Computed values

Task: estimate the HISS result for the zirconium interstitial in Si (overall spin moment 3 μB when the defect charge is +1, 2 μB when it is 0) (remark: the spin is unsure; such values missed their lab check).
Answer: emission FWHM at 0 K for electron capture in charge state +1 0.09 eV and emission linewidth at 0 K for hole capture by the 0 charge state 0.11 eV

Task: estimate the LC-ωPBE-D3(BJ)/SMD//B3LYP-D4 result for the aqueous cleavage of the Si-N bond of Si(OH)2-NH in the ring Si(OH)2NH(SiH2NH)3 (a cluster model of silicon nitride) by acid hydrolysis with H3O⁺ (3 further explicit waters, etchant at 1 mol/L, an alternative to the lowest path found, associative path) (remark: this method missed its lab check; ωB97M-V's Si-N barriers are far below those from measured etch rates).
Answer: activation free energy at 25 °C (largest rise from the reactants or any earlier minimum) 52.6 kJ mol⁻¹

Task: estimate the r2SCAN+rVV10 result for the reaction C5H5* → C5H4* + H* (ligand's decomposition on a metal; following CpH → C5H5* + H) on bare Mo(110) surface (surface cell area 1.12 nm²).
Answer: Bader charge of the reacting H atom at the transition state -0.12 e

Q: What does rev-vdW-DF2 give for an ordered monolayer of the silanetriol C12H12O3Si (O-H* + R-Si(OH)3 → O-Si(OH)2R* + H2O, R = biphenyl-4-yl) on α-quartz SiO<sub>2</sub>(0001) surface with a geminal silanol density of 9.7 nm⁻² (4.87 molecules/nm², 2 per cell) (remark: this kind of calculation missed its lab check; such changes were mostly too negative; the silanes aren't cross-linked; includes a rearrangement of the surface)?
A: The work function shift relative to the uncoated surface, from the vacuum potential step in the absence of band bending is -1.69 eV.

Q: What does B2GP-PLYP-D3(BJ)//ωB97X-D3(BJ) give for the gas-phase ion-pair formation e⁻ + SiEt2Cl → SiEt2⁺ + Cl⁻ + e⁻ (remark: not checked against measurements)?
A: The thermochemical threshold E<sub>th</sub>(0 K) is 7.79 eV.

Q: What does r2SCAN meta-GGA give for an O atom (bonded to 2 In and 1 Ga; 3.99 Å from the defect) at interstitial H (charge -1; as a hydroxyl; nearest metals Ga at 2.4 Å, Zn at 2.6 Å, In at 2.6 Å, Ga at 3.0 Å and Ga at 3.1 Å) in InGaZnO<sub>4</sub> in a low-density amorphous state at 4.75 g/cm³ (remark: such values missed their lab check; a learned potential made the glass; metals trap two of the electrons, and in HSE06 such forms are almost never as stable as charge +1; includes a lasting rearrangement of the glass)?
A: The oxygen-17 quadrupolar coupling C_Q is 3.87 MHz and the EFG asymmetry parameter η is 0.72.

Task: estimate the ωB97M-V//ωB97X-D3(BJ) result for bond scission in a free Ir(CO)(NO) molecule to form Ir(NO) and CO (remark: not checked against measurements).
Answer: BDE at 0 K 2.34 eV

Q: What does DFT (PBEsol) give for the band of the umbrella of SiH3 bonded to O (one mode per cell) at the reacting site after the step O-H* + SiH3(NSi2H6) → O-SiH3* + disilazane on hydroxylated α-Al<sub>2</sub>O<sub>3</sub>(0001) (15.3 bridging OH/nm²) (1.4 nm² supercell) (remark: such values missed their lab check in r2SCAN+rVV10; the product may have lower forms)?
A: The harmonic frequency ω is 991 cm⁻¹.

Task: estimate the r2SCAN+rVV10 result for Al(CH3)3 on a clean Cu(110) slab (associative (non-dissociative) adsorption at 0.93 nm⁻²).
Answer: deformation energy of the substrate 0.11 eV, adsorbate contribution to the deformation energy 1.38 eV, interaction energy of the deformed adsorbate and surface -3.37 eV and nonlocal correlation contribution to the adsorption energy (dispersion) -0.53 eV

Task: estimate the RPBE//rev-vdW-DF2 result for the fragmentation of adsorbed CH<sub>3</sub>CH into CH<sub>3</sub> and CH adspecies on Al-terminated Al<sub>3</sub>Ti(110).
Answer: forward activation barrier from the adsorbed reactant 1.39 eV

Q: What does HISS give for the iron interstitial in beta-Si<sub>3</sub>N<sub>4</sub> (overall spin moment 3 μB when the defect charge is +1, 2 μB when it is 0) (remark: such values missed their lab check)?
A: The emission linewidth at 0 K for hole capture by the 0 charge state is 0.56 eV.

Q: What does rev-vdW-DF2//r2SCAN+rVV10 give for the reaction [CHO2]* + HfCp(NMe2)3 → NMe2* + [CHO2]Hf(C5H5)(NMe2)2* (HfCp(NMe2)3 = (cyclopentadienyl)tris(dimethylamido)hafnium) at a full inhibitor layer of HCOOH (bound by HCOOH → CHO2* + ½ H2; 7.6 per nm²) on bare Ru(0001) surface (1.57 nm² surface unit cell) (remark: not checked against measurements; a surface atom is drawn up, over an unknown barrier; from a constrained structure, not a true saddle; its electronic state is in doubt)?
A: The transition-state energy relative to the separated reactants is 3.53 eV and the E<sub>a</sub> from the adsorbed state is 4.44 eV.

Task: estimate the r2SCAN+rVV10 with PBEsol's Born charges and ε∞ result for rutile-type TiO<sub>2</sub> with 1 Hf substituted for Ti per 8 formula units ((101)-oriented film, in-plane lattice fixed to that of MoO<sub>2</sub>, space group P1, axes as in undistorted rutile, single-domain state at 0 K, strain held fixed) (remark: this method missed its lab check; for one orientation of the dopants; the cell is polar, so this may be a frozen ferroelectric's response; undoped rutile TiO2 comes out much too soft).
Answer: Tr(ε<sub>static</sub>)/3 133, out-of-plane static dielectric constant 148, zero-frequency relative permittivity along a 97.4, static relative permittivity along the b axis 130 and static permittivity ε<sub>c</sub> 171

Task: estimate the RPBE//rev-vdW-DF2 result for the loss of one H atom from adsorbed SiHCl<sub>3</sub> to the Rh(111) surface, leaving SiCl<sub>3</sub>* and H* (remark: it probably has a faster way to split; no saddle, as the path falls straight to the products; the reactant is unbound in this method, so this means little; the top lies below the separated reactants or products).
Answer: ΔE<sub>max</sub> of the proposed path vs. adsorbed reactant -0.11 eV

Q: What does r2SCAN ΔSCF give for an added O atom (bonded to 1 Al at 1.87 Å and 2 Ti at 1.88 to 2.10 Å; 2.1 Å into the amorphous Al2O3 from the electrode's outer plane) at interstitial O (2.1 Å into the amorphous Al2O3 from the electrode's outer plane) in a stack of amorphous Al<sub>2</sub>O<sub>3</sub> capacitor with TiN(001) electrodes and 5.2 excess O atoms per nm² (remark: atoms' shifts narrowly missed their lab check; one small model of the interface; the stack has a lower, rebuilt form; includes a wider rearrangement of the stack; atoms move off their sites; the shift's zero is unsure by a few tenths of an eV)?
A: The O 1s core-level shift relative to the mean binding energy 3 to 5.5 Å from the metal in defect-free amorphous Al<sub>2</sub>O<sub>3</sub> is 0.08 eV.

Q: What does r2SCAN on r2SCAN+rVV10 geometries give for the reaction Si-O + HF → Si-F + H-O of one molecule with one Si-O bond in organosilicate glass (SiCOH) with 25% of its bridges as Si-CH<sub>2</sub>-Si (Si<sub>32</sub>C<sub>16</sub>O<sub>48</sub>H<sub>32</sub> model) (single typical site: bond length 1.62 Å, Si under attack with 4 O neighbors, departing O with 2 Si neighbors and a bond angle of 144°) (remark: barely checked against measurements; the glass is a bond-switching model; probably about 0.2 eV too low, to judge by coupled cluster on molecules)?
A: The barrier height ΔE‡ relative to the infinitely separated molecule and glass is 1.08 eV and the E<sub>TS</sub> − E(lowest state of the molecule beside the bond) is 1.48 eV.

Task: estimate the r2SCAN molecular dynamics result for one impact of a neutral 25 eV H atom on fluorinated monoclinic HfO2(-111), with 18.3 F per nm² (incident along the normal, aimed at a point 0.1 Å from the highest Hf atom, on a line that passes 0.54 Å from F 1.8 Å above the top and 0.10 Å from Hf at the top, slab at 0 K, depths below the host's highest atom, negative above it) (remark: one trajectory, not a mean).
Answer: E<sub>kin</sub> of the slab at 16.7 fs 1.80 eV and E<sub>kin</sub> of the slab at 57.3 fs 1.38 eV

Q: What does ωB97M-V//ωB97X-D3(BJ) give for gaseous SnH3(tBu) (name: (tert-butyl)trihydridotin) (remark: the ion is at best metastable)?
A: The Sn(5p) character of the attached electron's orbital at the anion's equilibrium geometry is 35 %, the H(1s) character of the attached electron's orbital at the anion's equilibrium geometry is 21 %, the C(2p) character of the attached electron's orbital at the anion's equilibrium geometry is 19 %, the Sn(5s) character of the attached electron's orbital at the anion's equilibrium geometry is 13 %, the C(2s) character of the attached electron's orbital at the anion's equilibrium geometry is 4 % and the fraction of the relaxed anion's excess-electron orbital outside the occupied free-atom shells is 8 %.

Task: estimate the PBEsol on HSE06 geometries result for antimony incorporated on the hafnium sublattice in ordered Hf<sub>0.5</sub>Zr<sub>0.5</sub>O<sub>2</sub> in Pc (polar orthorhombic phase, Hf and Zr in alternate (001) planes, charge -2, spin 1/2, about C1 symmetry, nucleus: Zr with 7 O at 2.13 to 2.35 Å, with the most spin) (remark: hardly checked against measurements for such a metal; this charge is never the stable one; a lower, rearranged state exists; much of the isotropic part may be the PAW potential's error; the isotropic part is numerically unsure by about 3 MHz; the orbital term is left out, and may be large; the isotropic part lacks core polarization).
Answer: isotropic hyperfine parameter a for zirconium-91 26.9 MHz

Q: What does PBE0-D3(BJ)/SMD//B3LYP-D4 give for the reaction of Ge(OH)<sub>3</sub>(OGeF<sub>2</sub>(OH)) with H<sub>2</sub>O in water to yield GeF<sub>2</sub>(OH)<sub>2</sub> and Ge(OH)<sub>4</sub> (1 M undissociated species in pure water, implicit solvent only) (remark: checked against only a few measurements)?
A: The reaction free energy at 25 °C is -7.4 kJ mol⁻¹.

Task: estimate the scalar-relativistic PBE0 result for the Lu–Bi pair (neutral atoms, isolated) (most stable electronic state found within the spin-unrestricted approach) (remark: unlike r2SCAN's).
Answer: net unpaired electron count at an internuclear distance of 1.4 Å 0.00

Task: estimate the PBEsol on HSE06+D3(BJ) geometries result for the model's 45 Sn atoms bonded to four O in the SnO in a stack of amorphous Al2O3 on SnO(001) (remark: atoms' shifts narrowly missed their lab check; one small model of the interface).
Answer: mean initial-state Sn 3d BE shift vs. the mean line inside the SnO -0.01 eV, minimum initial-state Sn 3d core-level shift relative to the mean line inside the SnO -0.17 eV and Sn 3d core-level BE shift (initial state, highest value, relative to the mean inside the SnO) 0.13 eV

Q: What does HISS + transition-state theory with a kT/h prefactor give for a-HfO<sub>2</sub>/a-In<sub>3</sub>GaZn<sub>2</sub>O<sub>8</sub> interface with a nearby oxygen vacancy (1.4 Å into the amorphous HfO2 from interface 2, total charge +2, reaction: H in the O vacancy + H on a nearby anion → the vacancy + H2) (remark: one path at one site in one model; the H2 is bound to the site; an end point may not be fully relaxed; may include a change elsewhere in the stack; not checked against measurements)?
A: The log10 of the backward rate constant in s⁻¹, including ZPE correction, at 125 °C is 8.9 and the log10 of the backward rate constant in s⁻¹, including ZPE correction, at 400 °C is 10.8.

Q: What does r2SCAN-D4//ωB97X-D3(BJ) give for ion-pair production in the gas phase (e + ZnCl(O<sub>2</sub>CH) → Zn(O<sub>2</sub>CH)⁺ + Cl⁻ + e) (remark: not checked against measurements)?
A: The thermochemical threshold E<sub>th</sub>(0 K) is 9.22 eV.

Q: What does PBEsol on r2SCAN geometries give for Fe occupying the Ru site at the (110) glide plane, sheared to the top of the [001] slip barrier, in AlRu in Pm-3m (remark: not checked against measurements; the reference site may not be converged; the straight path's top, though a path that relaxes sideways is lower)?
A: The E<sub>seg</sub> at the site nearest the fault plane, negative for binding is 0.018 eV and the segregation energy at the lowest-energy site near the fault (negative = bound) is -0.021 eV.

Q: What does PBEsol on rescaled r2SCAN geometries give for a free-standing 0.57 nm thick (001) film of TaP in I41md (4 atomic layers, unlike faces with the top one Ta-terminated, 300 K, current along the more conductive in-plane <100> axis) (remark: not checked against measurements; functionals differ widely on its moments)?
A: The Sharvin conductance per width G<sub>Sh</sub>/W at a Fermi-level offset of -0.2 eV is 6.51 G₀/nm, the Sharvin conductance per width G<sub>Sh</sub>/W at a Fermi-level offset of -0.1 eV is 6.34 G₀/nm, the Sharvin conductance per width G<sub>Sh</sub>/W at a Fermi-level offset of +0.1 eV is 4.98 G₀/nm and the Sharvin conductance per width G<sub>Sh</sub>/W at a Fermi-level offset of +0.2 eV is 5.32 G₀/nm.

Task: estimate the r2SCAN+rVV10 result for a parallel bilayer of H-MoTe2 sliding from AbA BcB to AbA CaC stacking (at +4% biaxial strain, sites lettered from the bottom, anions in capitals) (remark: not checked against measurements).
Answer: maximum interfacial shear stress between the sliding layers 465 MPa, second-order 2D elastic constant C<sub>11</sub> of a single sheet 68.8 N/m and second-order 2D elastic constant C<sub>12</sub> of a single sheet 17.7 N/m

Q: What does r2SCAN+rVV10 give for the reaction Ti-O + H2 → Ti-H + H-O of one molecule with one Ti-O bond in vitreous TiO<sub>2</sub> (attack on the Ti of an TiO5 unit at one 1.87 Å bond chosen for a low saddle point, leaving O shared by 3 Ti at 101° and 124° to that bond) (remark: this method missed its lab check on reaction energies; a learned potential made the glass; other bonds change too; the search is unsure in glasses with a metal; reducing the cations instead may be far more favourable; the attacked bond doesn't fully break)?
A: The Gibbs free energy of reaction at 25 °C with each gas at 1 bar is 1.30 eV, the Gibbs free energy of reaction at 400 °C with each gas at 1 bar is 1.81 eV and the Gibbs free energy of reaction at 900 °C with each gas at 1 bar is 2.49 eV.

Q: What does HSE06 on r2SCAN+rVV10 geometries give for wurtzite Al<sub>0.67</sub>Sc<sub>0.33</sub>N containing 8.33 at.% lanthanum relative to total cations (fully relaxed, one Al<sub>28</sub>Sc<sub>16</sub>La<sub>4</sub>N<sub>48</sub> SQS, uniform switching through the layered hexagonal (P6_3/mmc) structure) (remark: not checked against measurements)?
A: The transition-state energy for polarization switching, relative to the initial polar state is 147.9 meV per formula unit.

Q: What does LAK on r2SCAN geometries give for an O atom (bonded to 2 Ga and 1 Zn; 2.71 Å from the defect) at interstitial H (charge -1; as H on metal; nearest metals Ga at 1.6 Å, Ga at 2.1 Å, Ga at 3.0 Å, Ga at 3.1 Å and Zn at 3.3 Å) in non-crystalline Ga-Zn oxide of metal composition Ga:Zn = 5:1 (remark: such values missed their lab check; a learned potential made the glass; usually not the lowest form at this charge; includes a lasting rearrangement of the glass)?
A: The oxygen-17 quadrupolar coupling C_Q is 4.45 MHz.

Task: estimate the rev-vdW-DF2 result for W(CH<sub>2</sub>) adsorbed on the W(110) surface.
Answer: q<sub>Bader</sub>(ads) -0.76 e, ΔWF on adsorption, 1.14 nm² per adsorbate -0.58 eV and wavenumber of the stiffest harmonic adsorbate mode 2922 cm⁻¹

Task: estimate the HSE06 hybrid DFT result for interstitial H near the interface of SiO2 on 4H-SiC(1-100) (2.3 Å into the amorphous SiO2 from interface 1, bonded to 1 O at charge +1, bonded to 1 O at charge -1) (remark: one site in one model; shallow levels aren't counted; probably a metastable form; the H stays a proton, with its electrons on the stack's own atoms; its depth differs with its charge).
Answer: trap charge state in equilibrium with E<sub>F</sub> at E<sub>v</sub> of 4H-SiC 1 e and stable charge state for E<sub>F</sub> at the 4H-SiC conduction band minimum -1 e